According to r²SCAN+rVV10, As₆Mn₇Mo (Cm) has an E_form of -0.39 eV per atom.
According to r²SCAN, HfIn (Cmcm) (non-spin-polarized) has an E_form of -0.20 eV per atom.
According to r²SCAN, Mn₄MoTi (F-43m) has an E_form of 0.03 eV per atom.
According to r²SCAN, ilmenite sodium antimonate (R-3) has an E_form of -1.79 eV per atom.